reaction of HF with SiH(SiH₃)₂(OSiH₃) in water to give SiHF(SiH₃)(OSiH₃) and SiH₄, 1 M in pure H2O, no dissociation, no explicit solvent waters | ωB97M-V/C-PCM//B3LYP-D4 (remark: checked against only a few measurements) | ΔG_rxn at 25 °C -143.5 kJ mol⁻¹